Task: estimate the r²SCAN result for CSi5 (Imm2).
Answer: near-Fermi-level density of states (DOS, window half-width ≈ 0.2 eV) 0.054 states/eV per atom